First-principles data

1. gas-phase ligand-exchange reaction RhHF<sub>5</sub> + AlH<sub>3</sub> → RhH<sub>2</sub>F<sub>4</sub> + AlH<sub>2</sub>F: ωB97M-V//ωB97X-D3(BJ) (remark: not checked against measurements; a species has a lower, rearranged form; a species is a high-lying quartet, not what would really form) reaction enthalpy at 298 K -268.4 kJ/mol, Gibbs energy of reaction at 100 °C and 1 bar -276.7 kJ/mol, Gibbs energy of reaction at 200 °C and 1 bar -279.4 kJ/mol, Gibbs energy of reaction at 300 °C and 1 bar -282.4 kJ/mol, Gibbs energy of reaction at 400 °C and 1 bar -285.4 kJ/mol
2. the gas-phase ligand exchange Hf(N(CH3)2)3Cp + SiH2Cl2 → Hf(N(CH3)2)2CpCl + SiH2ClN(CH3)2: ωB97M-V//ωB97X-D3(BJ) (remark: not checked against measurements) reaction enthalpy at 298 K -94.4 kJ/mol, Gibbs energy of reaction at 100 °C and 1 bar -96.0 kJ/mol, Gibbs energy of reaction at 200 °C and 1 bar -96.5 kJ/mol, Gibbs energy of reaction at 300 °C and 1 bar -96.9 kJ/mol, Gibbs energy of reaction at 400 °C and 1 bar -97.3 kJ/mol
3. gas-phase conversion of Al(CH<sub>3</sub>O)F<sub>2</sub> to Al(CH<sub>3</sub>O)<sub>2</sub>F via protonolysis by CH<sub>3</sub>OH with release of HF: PBE0-D3(BJ)//ωB97X-D3(BJ) reaction enthalpy at 298 K 43.7 kJ/mol
4. the gas-phase ligand exchange PtHF5 + BH3 → PtH2F4 + BH2F: PW6B95-D3(BJ)//ωB97X-D3(BJ) (remark: not checked against measurements; a species has a lower, rearranged form; strong spin-orbit coupling is left out) reaction enthalpy at 298 K -605.2 kJ/mol
5. gas-phase ligand exchange CrO2Cl2 + Al(N(CH3)2)3 → CrO2(N(CH3)2)Cl + Al(N(CH3)2)2Cl: ωB97M-V//ωB97X-D3(BJ) (remark: not checked against measurements) reaction enthalpy at 298 K -107.3 kJ/mol, Gibbs energy of reaction at 100 °C and 1 bar -115.3 kJ/mol, Gibbs energy of reaction at 200 °C and 1 bar -117.2 kJ/mol, Gibbs energy of reaction at 300 °C and 1 bar -119.1 kJ/mol, Gibbs energy of reaction at 400 °C and 1 bar -120.9 kJ/mol
6. gas-phase insertion pathway from Ta(CH<sub>3</sub>)<sub>3</sub>Cl<sub>2</sub> + SiF<sub>2</sub> to Ta(SiF<sub>2</sub>CH<sub>3</sub>)(CH<sub>3</sub>)<sub>2</sub>Cl<sub>2</sub>: CCSD(T)//ωB97X-D3(BJ) (remark: the same calculation in ωB97M-V missed its lab check on transition metals' reaction enthalpies) reaction enthalpy at 298 K -140.1 kJ/mol
7. gas-phase ligand-exchange reaction ScBr<sub>3</sub> + Ga(CH<sub>3</sub>)<sub>3</sub> → Sc(CH<sub>3</sub>)Br<sub>2</sub> + Ga(CH<sub>3</sub>)<sub>2</sub>Br: r2SCAN-D4//ωB97X-D3(BJ) (remark: not checked against measurements) reaction enthalpy at 298 K 58.4 kJ/mol
8. gas-phase conversion of Ta(CH<sub>3</sub>)<sub>2</sub>Cl<sub>3</sub> to Ta(CH<sub>3</sub>)Cl<sub>4</sub> via protonolysis by HCl with release of CH<sub>4</sub>: r2SCAN-D4//ωB97X-D3(BJ) (remark: the same calculation in ωB97M-V missed its lab check on transition metals' reaction enthalpies) reaction enthalpy at 298 K -147.1 kJ/mol
9. the gas-phase ligand exchange Mo(CH2CHCH2)Cp(CO)2 + SiH(CH3)3 → MoHCp(CO)2 + Si(CH2CHCH2)(CH3)3: r2SCAN-D4//ωB97X-D3(BJ) (remark: not checked against measurements) reaction enthalpy at 298 K 144.8 kJ/mol
10. gas-phase conversion of Hf(NH<sub>2</sub>)<sub>3</sub>F to Hf(NH<sub>2</sub>)<sub>4</sub> via protonolysis by NH<sub>3</sub> with release of HF: PW6B95-D3(BJ)//ωB97X-D3(BJ) (remark: the same calculation in ωB97M-V missed its lab check on transition metals' reaction enthalpies) reaction enthalpy at 298 K 124.5 kJ/mol
11. gas-phase ligand-exchange reaction BH<sub>2</sub>Br + SiH<sub>4</sub> → BH<sub>3</sub> + SiH<sub>3</sub>Br: ωB97M-V//ωB97X-D3(BJ) (remark: not checked against measurements) reaction enthalpy at 298 K 4.4 kJ/mol, Gibbs energy of reaction at 100 °C and 1 bar 4.3 kJ/mol, Gibbs energy of reaction at 200 °C and 1 bar 4.2 kJ/mol, Gibbs energy of reaction at 300 °C and 1 bar 4.0 kJ/mol, Gibbs energy of reaction at 400 °C and 1 bar 3.8 kJ/mol
12. protolysis NiCl2 + (CH3)2NNH2 → Ni(CH3N(CH3)NH)Cl + HCl (gas phase): PBE0-D3(BJ)//ωB97X-D3(BJ) (remark: the same calculation in ωB97M-V missed its lab check on transition metals' reaction enthalpies; a ground state's spin is unsure) reaction enthalpy at 298 K 39.1 kJ/mol
13. gas-phase ligand-exchange reaction SiF<sub>4</sub> + AlI<sub>3</sub> → SiF<sub>3</sub>I + AlFI<sub>2</sub>: CCSD(T)//ωB97X-D3(BJ) (remark: not checked against measurements) reaction enthalpy at 298 K 53.0 kJ/mol
14. gas-phase ligand-exchange reaction WOF<sub>4</sub> + BCl<sub>3</sub> → WOClF<sub>3</sub> + BCl<sub>2</sub>F: r2SCAN-D4//ωB97X-D3(BJ) (remark: not checked against measurements) reaction enthalpy at 298 K -34.4 kJ/mol
15. the gas-phase protolysis Pt(CH3)3Cp + HI → Pt(CH3)3I + CpH: ωB97M-V//ωB97X-D3(BJ) (remark: this method missed its lab check on transition metals' reaction enthalpies) reaction enthalpy at 298 K 16.9 kJ/mol, Gibbs energy of reaction at 100 °C and 1 bar 3.7 kJ/mol, Gibbs energy of reaction at 200 °C and 1 bar 0.5 kJ/mol, Gibbs energy of reaction at 300 °C and 1 bar -2.5 kJ/mol, Gibbs energy of reaction at 400 °C and 1 bar -5.3 kJ/mol
16. gas-phase reaction Hf(CH3O)3Cp + cyclo[NHSiH2NHSiH2] → Hf(NHSiH2NHSiH2OCH3)(CH3O)2Cp, second reactant: a molecular model of a silazane ring of two Si; surface modeled: silicon nitride: PW6B95-D3(BJ)//ωB97X-D3(BJ) (remark: not checked against measurements; the new group bends back onto the metal, which a surface may not allow; a structure keeps a stray imaginary mode) reaction enthalpy at 298 K -100.1 kJ/mol